First-principles data

half-Heusler BiNiY, under biaxial strain of -1% in the (001) plane / r²SCAN / strain-induced change in total energy 3.001 meV/atom / mean in-plane stress σ∥ (positive = tensile) -2.120 GPa